Computed values

Al2As2Ba (space group R-3m) was studied in PET-OMat-S (machine-learned potential), where its elastic constant C44 equals 38.12 GPa, its Poisson's ratio (Hill average) equals 0.224, its longitudinal speed of sound in a polycrystal equals 4.854 km/s, its transverse speed of sound in a polycrystal equals 2.896 km/s and its elastic Debye temperature equals 318.1 K.
osbornite (titanium nitride) ((111) plane strained biaxially by +2%) was studied in GFN1-xTB (tight binding), where its energy relative to the unstrained cell equals 9.356 meV/atom and its mean in-plane stress, positive in tension equals 7.287 GPa.